Computed values

An O atom (bonded to 3 In and 1 Ga; 3.39 Å from the defect) at an O vacancy (charge 0; the missing O was bonded to 1 In and 2 Ga; nearest metals In at 1.6 Å, Ga at 1.7 Å, Ga at 2.2 Å, Zn at 3.4 Å and Zn at 3.5 Å) in non-crystalline In–Ga–Zn oxide with [In]:[Ga]:[Zn] = 2:1:1 was studied in LAK on r2SCAN geometries (remark: such values missed their lab check; a learned potential made the glass), where its quadrupole coupling C_Q of ¹⁷O equals 3.53 MHz.
Within DFT-r2SCAN, an O atom (bonded to 2 In and 1 Ga; 2.30 Å from the defect) at interstitial H (charge -1; as H on metal; nearest metals Ga at 1.7 Å, In at 1.9 Å, Ga at 3.0 Å, In at 3.2 Å and In at 3.4 Å) in amorphous In-Ga oxide (In:Ga = 2:1) (remark: such values missed their lab check; a learned potential made the glass; the structure isn't a minimum in HSE06; usually not the lowest form at this charge) is found to have a quadrupole coupling C_Q of ¹⁷O of 6.13 MHz and a field-gradient asymmetry η of 0.59.
An O atom (bonded to 1 In and 3 Zn; 3.76 Å from the defect) at interstitial H (charge -1; as a hydroxyl; nearest metals Zn at 2.4 Å, Zn at 2.4 Å, Zn at 2.5 Å, Zn at 2.6 Å and Zn at 2.6 Å) in amorphous In-Zn oxide (In:Zn = 1:5) was studied in LAK on r2SCAN geometries (remark: such values missed their lab check; a learned potential made the glass; it may ionize in a larger cell; metals trap two of the electrons, and in HSE06 such forms are almost never as stable as charge +1; includes a lasting rearrangement of the glass), where its quadrupole coupling C_Q of ¹⁷O equals -2.80 MHz.
An O atom (of a hydroxyl; neighbours Zn at 1.94 Å (which has 4 O), Zn at 2.02 Å (4 O), Zn at 2.12 Å (4 O); H at 0.975 Å; 0.97 Å from the defect) at an O vacancy holding two H (charge +2; as one H on metal and a hydroxyl; the missing O was bonded to 1 Ga and 3 Zn; nearest metals Ga at 1.7 Å, Zn at 2.1 Å, Zn at 2.1 Å, Zn at 2.3 Å and Zn at 3.4 Å) in amorphous Ga-Zn-O with Ga:Zn = 1:5 was studied in HSE06 on r2SCAN geometries (remark: such values missed their lab check; a learned potential made the glass), where its quadrupole coupling C_Q of ¹⁷O equals -6.11 MHz and its field-gradient asymmetry η equals 0.43.
An O atom (bonded to 3 In and 1 Zn; 3.36 Å from the defect) at interstitial H (charge +1; as a hydroxyl; nearest metals In at 2.5 Å, In at 2.6 Å, In at 2.7 Å, In at 2.8 Å and Zn at 2.9 Å) in amorphous In-Zn oxide (In:Zn = 5:1) was studied in DFT-r2SCAN (remark: such values missed their lab check; a learned potential made the glass), where its quadrupole coupling C_Q of ¹⁷O equals 3.86 MHz and its field-gradient asymmetry η equals 0.43.
Within HSE06 on r2SCAN geometries, an O atom (bonded to 2 Ga; 2.00 Å from the defect) at interstitial H (charge -1; as a hydroxyl; nearest metals Ga at 2.4 Å, Ga at 2.6 Å, Ga at 3.0 Å, Ga at 3.4 Å and Ga at 3.4 Å) in amorphous Ga2O3 (remark: such values missed their lab check; a learned potential made the glass; metals trap two of the electrons; includes a lasting rearrangement of the glass) is found to have a quadrupole coupling C_Q of ¹⁷O of 4.99 MHz.
An O atom (neighbours Zn at 1.89 Å (which has 3 O), Zn at 1.99 Å (4 O), Zn at 2.10 Å (6 O), In at 2.19 Å (6 O); 2.65 Å from the defect) at an O vacancy (charge 0; the missing O was bonded to 1 In and 3 Zn; nearest metals In at 1.9 Å, Zn at 2.0 Å, Zn at 2.3 Å, Zn at 2.4 Å and In at 2.9 Å) in amorphous In-Zn-O with In:Zn = 1:1 was studied in HSE06 on r2SCAN geometries (remark: such values missed their lab check; a learned potential made the glass; it may ionize in a larger cell; the sign means little, as η is near 1), where its quadrupole coupling C_Q of ¹⁷O equals 2.93 MHz and its field-gradient asymmetry η equals 0.94.
An O atom (bonded to 4 Ga; 2.60 Å from the defect) at an O vacancy holding two H (charge 0; as two H on metals; the missing O was bonded to 3 Ga; nearest metals Ga at 1.7 Å, Ga at 1.9 Å, Ga at 2.1 Å, Zn at 2.9 Å and Ga at 3.0 Å) in amorphous Ga-Zn oxide (Ga:Zn = 5:1) was studied in LAK on r2SCAN geometries (remark: such values missed their lab check; a learned potential made the glass), where its quadrupole coupling C_Q of ¹⁷O equals 2.70 MHz.
Within DFT-r2SCAN, an O atom (bonded to 3 In and 1 Ga at 1.89 to 2.59 Å) in amorphous In-Ga-O with In:Ga = 1:1 (defect-free, quenched sample 5) (remark: such values missed their lab check; a learned potential made the glass) is found to have a quadrupole coupling C_Q of ¹⁷O of -3.34 MHz and a field-gradient asymmetry η of 0.62.
Within LAK on r2SCAN geometries, an O atom (bonded to 1 In, 1 Ga and 2 Zn; 3.21 Å from the defect) at interstitial H (charge -1; as H on metal; nearest metals In at 1.8 Å, In at 2.2 Å, Zn at 2.4 Å, Ga at 3.1 Å and Ga at 3.3 Å) in non-crystalline InGaZnO₄ (remark: such values missed their lab check; a learned potential made the glass; usually not the lowest form at this charge; includes a lasting rearrangement of the glass; the sign means little, as η is near 1) is found to have a quadrupole coupling C_Q of ¹⁷O of -1.08 MHz.
An O atom (bonded to 1 Ga and 3 Zn; 3.31 Å from the defect) at interstitial H (charge -1; as a hydroxyl; nearest metals Zn at 2.3 Å, Zn at 2.4 Å, Zn at 2.4 Å, Zn at 2.7 Å and Ga at 2.9 Å) in amorphous Ga-Zn-O with Ga:Zn = 1:2 was studied in LAK on r2SCAN geometries (remark: such values missed their lab check; a learned potential made the glass; it may ionize in a larger cell; metals trap two of the electrons, and in HSE06 such forms are almost never as stable as charge +1; includes a lasting rearrangement of the glass), where its quadrupole coupling C_Q of ¹⁷O equals -1.34 MHz.
Within LAK on r2SCAN geometries, an O atom (bonded to 2 Ga and 1 Zn; 3.52 Å from the defect) at an O vacancy (charge 0; the missing O was bonded to 4 Zn; nearest metals Zn at 1.6 Å, Zn at 1.8 Å, Zn at 1.8 Å, Zn at 2.9 Å and Zn at 3.1 Å) in non-crystalline In–Ga–Zn oxide with [In]:[Ga]:[Zn] = 1:3:6 (remark: such values missed their lab check; a learned potential made the glass) is found to have a quadrupole coupling C_Q of ¹⁷O of 4.99 MHz.
Within HSE06 on r2SCAN geometries, an O atom (of a hydroxyl; neighbours In at 2.26 Å (which has 6 O), In at 2.28 Å (7 O), In at 2.39 Å (6 O), In at 2.54 Å (6 O); H at 0.981 Å; 0.98 Å from the defect) at interstitial H (charge +1; as a hydroxyl; nearest metals In at 2.6 Å, In at 2.7 Å, In at 2.7 Å, Ga at 2.8 Å and In at 3.0 Å) in non-crystalline In–Ga–Zn oxide with [In]:[Ga]:[Zn] = 3:2:1 (remark: such values missed their lab check; a learned potential made the glass) is found to have a quadrupole coupling C_Q of ¹⁷O of -5.75 MHz and a field-gradient asymmetry η of 0.39.
Within DFT-r2SCAN, an O atom (bonded to 2 In and 2 Zn at 1.92 to 2.54 Å) in non-crystalline In–Ga–Zn oxide with [In]:[Ga]:[Zn] = 2:1:3 (defect-free, quenched sample 4) (remark: such values missed their lab check; a learned potential made the glass) is found to have a quadrupole coupling C_Q of ¹⁷O of 2.17 MHz and a field-gradient asymmetry η of 0.16.
Within DFT-r2SCAN, an O atom (bonded to 1 In, 1 Ga and 1 Zn at 1.84 to 2.15 Å) in non-crystalline In–Ga–Zn oxide with [In]:[Ga]:[Zn] = 1:2:1 (defect-free, quenched sample 6) (remark: such values missed their lab check; a learned potential made the glass) is found to have a quadrupole coupling C_Q of ¹⁷O of 4.71 MHz and a field-gradient asymmetry η of 0.53.
An O atom (bonded to 2 In and 2 Zn; to 1 In and 3 Zn without the defect; 3.72 Å from the defect) at interstitial H (charge +1; as a hydroxyl; nearest metals Zn at 2.3 Å, In at 2.7 Å, Zn at 2.8 Å, In at 2.9 Å and Zn at 3.0 Å) in amorphous In-Zn-O with In:Zn = 1:2 was studied in LAK on r2SCAN geometries (remark: such values missed their lab check; a learned potential made the glass; includes a lasting rearrangement of the glass), where its quadrupole coupling C_Q of ¹⁷O equals 3.79 MHz.
An O atom (bonded to 4 In; to 2 In and 1 Ga without the defect; 1.91 Å from the defect) at an O vacancy with one H 3.5 Å away (charge -1; as H on metal; the missing O was bonded to 2 In and 1 Ga; the metals nearest to the vacant site are In at 1.7 Å, In at 1.8 Å, In at 2.1 Å, In at 3.0 Å and In at 3.6 Å) in non-crystalline In–Ga–Zn oxide with [In]:[Ga]:[Zn] = 4:1:1 was studied in HSE06 on r2SCAN geometries (remark: such values missed their lab check; a learned potential made the glass; it may ionize in a larger cell; metals trap two of the electrons, and in HSE06 such forms are almost never as stable as charge +1; the sign means little, as η is near 1), where its quadrupole coupling C_Q of ¹⁷O equals 3.33 MHz.
Within DFT-r2SCAN, an O atom (bonded to 1 Ga and 2 Zn; 1.74 Å from the defect) at interstitial H (charge -1; as a hydroxyl; nearest metals Zn at 2.5 Å, Zn at 2.6 Å, Ga at 2.6 Å, Zn at 2.7 Å and Zn at 3.0 Å) in non-crystalline In–Ga–Zn oxide with [In]:[Ga]:[Zn] = 5:1:6 (remark: such values missed their lab check; a learned potential made the glass; it may ionize in a larger cell; metals trap two of the electrons, and in HSE06 such forms are almost never as stable as charge +1; includes a lasting rearrangement of the glass) is found to have a quadrupole coupling C_Q of ¹⁷O of 4.26 MHz and a field-gradient asymmetry η of 0.56.
Within HSE06 on r2SCAN geometries, an O atom (bonded to 1 In and 2 Ga; to 2 Ga without the defect; 3.52 Å from the defect) at an O vacancy (charge 0; the missing O was bonded to 1 In and 2 Ga; nearest metals Ga at 1.4 Å, In at 2.0 Å, Ga at 2.7 Å, Ga at 2.9 Å and Ga at 3.3 Å) in amorphous In-Ga-O with In:Ga = 1:5 (remark: such values missed their lab check; a learned potential made the glass) is found to have a quadrupole coupling C_Q of ¹⁷O of 5.50 MHz.
Within HSE06 on r2SCAN geometries, an O atom (bonded to 3 In; 2.89 Å from the defect) at an O vacancy (charge 0; the missing O was bonded to 3 In; nearest metals In at 1.3 Å, In at 1.7 Å, In at 3.4 Å, Zn at 3.5 Å and In at 3.5 Å) in amorphous In-Zn-O with In:Zn = 2:1 (remark: such values missed their lab check; a learned potential made the glass; the structure isn't a minimum in HSE06; it may ionize in a larger cell; includes a lasting rearrangement of the glass) is found to have a quadrupole coupling C_Q of ¹⁷O of 4.22 MHz.
Within DFT-r2SCAN, an O atom (bonded to 3 In and 1 Ga; to 2 In and 1 Ga without the defect; 2.97 Å from the defect) at an O vacancy holding two H (charge 0; as two H on metals; the missing O was bonded to 2 In and 1 Ga; nearest metals Ga at 1.8 Å, In at 2.1 Å, In at 2.5 Å, Ga at 3.0 Å and Zn at 3.0 Å) in non-crystalline In–Ga–Zn oxide with [In]:[Ga]:[Zn] = 2:3:1 (remark: such values missed their lab check; a learned potential made the glass) is found to have a quadrupole coupling C_Q of ¹⁷O of -2.08 MHz and a field-gradient asymmetry η of 0.89.
Within DFT-r2SCAN, an O atom (bonded to 1 In, 2 Ga and 1 Zn; 3.51 Å from the defect) at interstitial H (charge +1; as a hydroxyl; nearest metals Ga at 2.2 Å, Zn at 2.4 Å, Ga at 2.7 Å, In at 2.8 Å and In at 2.9 Å) in non-crystalline In–Ga–Zn oxide with [In]:[Ga]:[Zn] = 1:4:1 (remark: such values missed their lab check; a learned potential made the glass; the sign means little, as η is near 1) is found to have a quadrupole coupling C_Q of ¹⁷O of 1.58 MHz and a field-gradient asymmetry η of 1.
An O atom (bonded to 2 In and 2 Ga; 3.38 Å from the defect) at an O vacancy (charge +2; the missing O was bonded to 2 In and 1 Ga; nearest metals Ga at 1.7 Å, In at 2.1 Å, In at 2.3 Å, In at 3.2 Å and Ga at 3.3 Å) in non-crystalline In–Ga–Zn oxide with [In]:[Ga]:[Zn] = 3:1:1 was studied in LAK on r2SCAN geometries (remark: such values missed their lab check; a learned potential made the glass), where its quadrupole coupling C_Q of ¹⁷O equals -2.30 MHz.
Within LAK on r2SCAN geometries, an O atom (bonded to 1 In and 2 Ga; 3.17 Å from the defect) at interstitial H (charge -1; as H on metal; nearest metals Ga at 1.6 Å, In at 1.9 Å, Ga at 2.9 Å, Ga at 3.3 Å and In at 3.6 Å) in amorphous In-Ga-O with In:Ga = 1:2 (remark: such values missed their lab check; a learned potential made the glass; usually not the lowest form at this charge; the sign means little, as η is near 1) is found to have a quadrupole coupling C_Q of ¹⁷O of -3.60 MHz.
An O atom (bonded to 4 Zn at 1.87 to 2.28 Å) in amorphous Ga-Zn oxide (Ga:Zn = 1:1) (defect-free, quenched sample 4) was studied in DFT-r2SCAN (remark: such values missed their lab check; a learned potential made the glass), where its quadrupole coupling C_Q of ¹⁷O equals -3.21 MHz and its field-gradient asymmetry η equals 0.61.
Within LAK on r2SCAN geometries, an O atom (bonded to 2 In and 2 Zn; 2.58 Å from the defect) at an O vacancy holding one H (charge +1; as H on metal; the missing O was bonded to 1 In and 2 Zn; nearest metals Zn at 1.7 Å, Zn at 1.7 Å, Zn at 2.8 Å, In at 3.0 Å and In at 3.3 Å) in amorphous In-Ga-Zn oxide (In:Ga:Zn = 1:1:4) (remark: such values missed their lab check; a learned potential made the glass; includes a lasting rearrangement of the glass) is found to have a quadrupole coupling C_Q of ¹⁷O of 1.96 MHz.
An O atom (bonded to 3 Zn at 1.83 to 1.89 Å) in amorphous Ga-Zn-O with Ga:Zn = 2:1 (defect-free, quenched sample 6) was studied in DFT-r2SCAN (remark: such values missed their lab check; a learned potential made the glass), where its quadrupole coupling C_Q of ¹⁷O equals 3.96 MHz and its field-gradient asymmetry η equals 0.39.